Computed values

## low-density a-InGaZnO4 (ρ = 5.24 g/cm³), In atom (bonded to 6 O; to 5 O without the defect; 2.67 Å from the defect) at an O vacancy holding two H (charge +2; as one H on metal and a hydroxyl; the missing O was bonded to 1 In, 1 Ga and 1 Zn; nearest metals Ga at 1.6 Å, Zn at 2.0 Å, Zn at 3.0 Å, In at 3.0 Å and In at 3.6 Å)
r2SCAN results
remark: not checked against measurements; a learned potential made the glass; without the cell's charged background, about 0.2 eV higher per unit of positive charge; with the core hole its sign may differ
In 1s BE shift (initial state only) vs. mean In BE of the defect-free film: 0.68 eV
In 1s binding energy shift in the initial-state approximation, relative to the same atom without the defect: 0.41 eV

## amorphous In-Ga-Zn oxide (In:Ga:Zn = 5:1:3), In atom (bonded to 6 O; to 5 O without the defect; 2.60 Å from the defect) at an O vacancy (charge +2; the missing O was bonded to 3 In and 1 Ga; nearest metals In at 2.3 Å, In at 2.3 Å, Ga at 2.5 Å, In at 2.6 Å and In at 3.4 Å)
LAK on r2SCAN geometries results
remark: such values missed their lab check, which had only other elements; a learned potential made the glass
quadrupole coupling constant C_Q of ¹¹⁵In: -235 MHz